Computed values

Within LAK with a full core hole on r2SCAN geometries, an O atom (neighbours Ga at 1.90 Å (which has 4 O), Ga at 1.93 Å (5 O), In at 2.06 Å (4 O); 2.32 Å from the defect) at an O vacancy (charge +2; the missing O was bonded to 1 In, 1 Ga and 1 Zn; nearest metals Ga at 2.1 Å, In at 2.4 Å, Zn at 2.4 Å, Zn at 2.8 Å and In at 3.2 Å) in InGaZnO4 in a low-density amorphous state at 5.24 g/cm³ (1 eV broadening, energy scale calibrated to ZnO's measured peak) (remark: such values missed their lab check; a learned potential made the glass) is found to have a leading-edge position of the O K-edge XAS at σ_abs = 0.25 Mb of 531.94 eV, an O K-edge XAS centroid (528–548 eV) of 538.40 eV and a photon energy at the only peak of the oxygen K-edge X-ray absorption spectrum of 536.3 eV.
Within r2SCAN with half a core hole, an O atom (neighbours Ga at 1.82 Å (which has 4 O), Ga at 1.94 Å (5 O), Ga at 1.96 Å (5 O); 2.17 Å from the defect) at an O vacancy (charge +2; the missing O was bonded to 2 In and 1 Ga; nearest metals Ga at 2.1 Å, In at 2.2 Å, In at 2.4 Å, Ga at 2.9 Å and Ga at 3.4 Å) in amorphous In-Ga oxide (In:Ga = 1:2) (1 eV broadening, energy scale calibrated to ZnO's measured peak) (remark: such values missed their lab check; a learned potential made the glass) is found to have a leading-edge position of the O K-edge XAS at σ_abs = 0.25 Mb of 533.07 eV, an O K-edge XAS centroid (528–548 eV) of 539.25 eV, an energy of the 1st of 3 peaks in the oxygen K-edge X-ray absorption spectrum of 536.8 eV, an E_peak (O K-edge XAS, 2nd of 3 peaks) of 540.9 eV and an energy position of peak 3 of 3 in the O K-edge absorption spectrum of 545.7 eV.